DFT results

| Compound | System | Functional | Mean bond length around Cd [Å] |
|---|---|---|---|
| cadmium-doped wurtzite ZnO (25% of cation sites) | (0001) film at -1% biaxial strain, one quasi-random Zn36Cd12O48 cell | r2SCAN+rVV10 | 2.170 |